La9Bi5O5 [P4/n] was studied in r2SCAN+rVV10, where its density equals 7.56 g/cm³, its energy above competing phases equals -35 meV/atom, its cohesive energy equals 5.80 eV/atom and its states at Fermi level equals 0.35 per eV per atom.
Within r2SCAN, a FeSbS(100) slab [P2_1/c] (no spin) is found to have a surface energy of 1.08 J/m².
a CdUO4(010) slab [Cmmm] was studied in r2SCAN, where its surface energy equals 0.41 J/m².
wolframite NiWO4 (u: Ni 5.4) was studied in r2SCAN+U with 5.4 eV on Ni, where its overpotential of oxygen evolution equals 1.17 V, its free energy of the step from OH to O equals 2.40 eV and its free energy of adsorbed OH equals 2.33 eV.
BaSrPb2O6 [Pmc2_1] was studied in r2SCAN+rVV10, where its net moment equals 0.00 μB per atom.
Within DD-RSH-CAM with spin-orbit coupling, La2H4Se [R-3m] is found to have a computed excess of the least direct gap over the band gap by DD-RSH-CAM of 0.12 eV.
Within r2SCAN+rVV10, CsDyW2O8 [Pccm] (remark: 4f moments left out) is found to have a net moment of 0.00 μB per atom.
Within r2SCAN+U, BaCa2V2O8 [P-3] is found to have a net moment of 0.00 μB per atom.
Within r2SCAN, a Ba3SnO5(100) slab [Amm2] is found to have a surface energy of 0.53 J/m².
MgSnAsP [Cc] was studied in r2SCAN, where its bulk modulus equals 58 GPa.
InAsSe [P2_1/m] was studied in r2SCAN+rVV10, where its density equals 5.72 g/cm³, its energy above competing phases equals 27 meV/atom and its cohesive energy equals 3.23 eV/atom.
Within HSE06, La2Si3O9 [P6_3/m] is found to have an energy of formation of -3.23 eV per atom.
Within r2SCAN, a KPt4Si4(210) slab [I422] is found to have a surface energy of 1.09 J/m².
Within r2SCAN+rVV10, K6Si2O7 [P2_1/c] is found to have a bulk modulus of 49 GPa.
A neutral Nb vacancy in TaNbO4 [C2/m] (Nb-rich) was studied in r2SCAN, where its defect formation energy equals 1.78 eV.
an IrTe2(0001) slab [P-3m1] was studied in r2SCAN+D4, where its surface energy equals 0.39 J/m².
VNi4Zn3 [P4/mmm] was studied in r2SCAN, where its spin polarisation of the current, negative for the minority spin equals 0.00 %, its lowest plasma frequency of any direction equals 4.79 eV, its highest plasma frequency of any direction equals 5.24 eV, its resistivity times mean free path equals 10.2 10⁻¹⁶ Ω m², its resistivity times mean free path, along the best axis equals 10.1 10⁻¹⁶ Ω m² and its resistivity times mean free path, along the worst axis equals 10.4 10⁻¹⁶ Ω m².
a Lu4InN3(10-10) slab [P6_3/mmc] was studied in r2SCAN, where its work function equals 2.95 eV.
A neutral N vacancy defect (VN) in HfTi5N5 [Cm] was studied in r2SCAN, where its change of the net moment by a vacancy equals 0.00 μB.
Ca5Ge3 [I4/mcm] was studied in r2SCAN+rVV10, where its bulk modulus equals 43 GPa.
Within r2SCAN+rVV10, BiAl(BO3)2 [C2] is found to have a volume of 12.2 Å³ per atom.
Within GW (G0W0@r2SCAN), RbTaB2O6 [Pmn2_1] (start: r²SCAN) is found to have a computed band gap of 6.21 eV.
Within r2SCANh, LiCa7Si8Te8O48 [P1] is found to have a density of 4.54 g/cm³ and an energy above competing phases of 44 meV/atom.
SrLaNi8B2 [P6/mmm] (temperature: 1600) was studied in PET-MAD, by classical dynamics, where its mean linear thermal expansion from 300 K to 1600 K in dynamics under a universal potential equals 14.0 10⁻⁶/K.